* the Si adatom on Lu-terminated CrB-type LuSi(010), ideal cut, lowest-energy termination: RPBE (remark: the same calculation in r2SCAN missed its lab check on pure metals' adatoms; this ideal face wouldn't be stable in equilibrium) E_m (∥ [001]) 1.12 eV, activation energy for migration across [001] 1.92 eV
* HfAl (space group No. 63), Hf_Al-V_Al pair: r2SCAN (remark: this method missed its lab check on diffusion in compounds; a lower path may exist; uses lower magnetic states in which it wasn't relaxed) b-axis migration barrier 2.44 eV, b-axis diffusion activation energy, E_f + E_m, stoichiometric crystal at 300 °C 5.81 eV
* zincblende BN, Cl diffusing interstitially, path: the lowest for long-range travel, charge +1: PBEsol (remark: not checked against measurements) diffusion barrier 2.52 eV, migration volume ΔV_m = ∂E_m/∂P -1.2 Å3, biaxial strain sensitivity of the activation energy for migration, (001) plane, tension positive, signed minimum over orientations -59 meV/%, strain derivative of the migration barrier for biaxial strain in the (001) plane (tensile positive), maximum over orientations 122 meV/%, min. dE_m/dε over orientations (uniaxial stress ∥ [110], tensile ε > 0) -117 meV/%, maximum strain derivative of the migration barrier over orientations, uniaxial stress along [110] (tensile strain positive) 193 meV/%
* WSi2 (space group No. 139), Na diffusing interstitially: r2SCAN (remark: not checked against measurements) migration barrier within the (001) plane 2.20 eV, upper bound on the migration barrier for three-dimensional diffusion 3.53 eV
* HfZrO4 (space group No. 7), Cr diffusing interstitially, an ordered alloy, path: the lowest for long-range travel along one line, charge 0: PBEsol (remark: a change of spin could lower the barrier; not checked against measurements) diffusion barrier 2.82 eV
* the Lu adatom on Al/Lu-terminated L12 Al3Lu(111), ideal cut: RPBE (remark: the same calculation in r2SCAN missed its lab check on pure metals' adatoms; this ideal face wouldn't be stable in equilibrium) E_m 0.51 eV, E_f + E_m, stoichiometric, 300 °C 1.71 eV
* the Al adatom on Al-terminated D022 Al3Ti(110), ideal cut, lowest-energy termination: PBEsol (remark: the same calculation in r2SCAN missed its lab check on pure metals' adatoms; uses lower magnetic states in which it wasn't relaxed) E_m (∥ [-110]) 0.56 eV, sum of formation and migration energies for diffusion along [-110], stoichiometric composition at 300 °C 0.80 eV, activation energy for migration across [-110] 0.84 eV, Q_⊥ (E_f + E_m) for diffusion perpendicular to [-110], stoichiometric crystal at 300 °C 1.08 eV
* CaSi (space group No. 63), Ca_i defect: r2SCAN (remark: this method missed its lab check on diffusion in compounds; a lower path may exist; uses lower magnetic states in which it wasn't relaxed) b-axis migration barrier 1.44 eV, b-axis diffusion activation energy, E_f + E_m, stoichiometric crystal at 300 °C 5.30 eV